1. amorphous InGaZnO4 of low density (4.75 g/cm³), In atom (with a share of the trapped electrons; neighbours O at 2.13 and 2.19 Å; nearest metal Zn at 3.25 Å; 3.08 Å from the defect) at an O vacancy holding one H (charge -1; as H on metal; the missing O was bonded to 2 In and 1 Ga; nearest metals Ga at 1.9 Å, In at 2.0 Å, In at 3.1 Å, Zn at 3.1 Å and In at 3.8 Å): r2SCAN (remark: not checked against measurements; a learned potential made the glass; it may ionize in a larger cell; metals trap two of the electrons, and in HSE06 such forms are almost never as stable as charge +1; without the cell's charged background, about 0.2 eV higher per unit of positive charge; with the core hole its sign may differ) initial-state In 1s binding-energy shift (relative to its element's mean in the defect-free film) -0.51 eV, initial-state In 1s binding-energy shift (relative to the same atom without the defect) -0.36 eV